DFT results

ScTiCo2 in I4/mmm by r2SCAN (remark: doubtful) → density of states within about 0.4 eV of the Fermi energy 0.405 states/eV per atom, spin polarization P close to the Fermi level 57.23 %, maximum local spin moment 1.258 μB
ordered TaW0.5Mo0.5 in P4/mmm by r2SCAN → density of states within about 0.4 eV of the Fermi energy 0.750 states/eV per atom
Mo2MgO4 in Fd-3m, under 9 GPa pressure by PBEsol → density of states within about 0.4 eV of the Fermi energy 0.439 states/eV per atom
AgCuP in F-43m by PBEsol → density of states within about 0.4 eV of the Fermi energy 0.412 states/eV per atom, highest phonon frequency at q = 0 for the cell used in the calculation 296.5 1/cm, excess enthalpy over a mechanical mixture of Fm-3m Cu2P and Fm-3m Ag2P 87.02 meV/atom